First-principles data

Task: estimate the HISS result for the (100) facet of monoclinic PdAg₂F₅ (space group C2/c) (10.0 Å film).
Answer: electron work function 6.4 eV

Q: What does r2SCAN meta-GGA give for AgGaOS (space group P21/c)?
A: The volume per atom is 18 Å^3/atom.

Q: What does r2SCAN+SOC give for monoclinic Mo₃N₂ (space group C2/c)?
A: The near-Fermi-level density of states (DOS, window half-width ≈ 0.4 eV) is 0.557 states/eV per atom.

Task: estimate the DFT (PBEsol) result for a slab model of the (110) surface of HfCu₂In (about 9 Å thick, with Au for the outermost Cu).
Answer: near-Fermi-level density of states (DOS, window half-width ≈ 0.2 eV) 0.594 states/eV per atom